Calculated properties

Within PET-MAD-S 1.6 (machine-learned potential), W₂Rh₃Zn intermetallic in P4/mmm is found to have a cell volume per atom of 14 A^3/atom.
Within PET-OMat-S (machine-learned potential), a (110)-oriented surface of Co₃Ni₂Si₅ (cobalt nickel silicide) in P4/mmm (3.9 Å thick film) is found to have a γ_surf of 0.9 J/m^2.
GeSiC in Cm was studied in BEEF-vdW (remark: doubtful: it includes the strain energy of another functional's geometry), where its ΔEf equals 0.4 eV per atom.
Within SOGGA, enargite-type Cu₃S₄Sb is found to have a near-Fermi-level density of states (DOS, window half-width ≈ 0.4 eV) of 0.262 states/eV per atom.